Within DFT (r2SCAN), an O atom (bonded to 1 In, 1 Ga and 1 Zn; 3.91 Å from the defect) (the lower in shift of 2 such) at an O vacancy (charge +2; the missing O was bonded to 2 In and 1 Zn; nearest metals In at 2.2 Å, Zn at 2.5 Å, Ga at 2.9 Å, In at 3.4 Å and Zn at 3.5 Å) in amorphous InGaZnO4 (cooled at 3 K/ps) (remark: not checked against measurements; a learned potential made the glass; without the cell's charged background, about 0.2 eV higher per unit of positive charge; with the core hole its sign may differ) is found to have an initial-state O 1s core-level shift (CLS) from the mean O binding energy in the defect-free film of -0.18 eV and an O 1s BE shift (initial state only, same atom, defective minus pristine) of 0.15 eV.